- amorphous InGaZnO4 of low density (4.75 g/cm³), O atom (neighbours Zn at 1.90 Å (which has 4 O), Zn at 1.93 Å (4 O), In at 2.08 Å (4 O)), defect-free, quenched sample 3, 1 eV broadening, energy scale calibrated to ZnO's measured peak: LAK with a full core hole on r²SCAN geometries (remark: such values missed their lab check; a learned potential made the glass) onset of the O K-edge absorption (where the cross-section reaches 0.25 Mb) 531.08 eV, centroid of the O K-edge absorption (over 528 to 548 eV) 538.30 eV, peak energy of the O K-edge absorption (1st of 3 peaks) 534.0 eV, peak energy of the O K-edge absorption (2nd of 3 peaks) 542.2 eV, peak energy of the O K-edge absorption (3rd of 3 peaks) 546.9 eV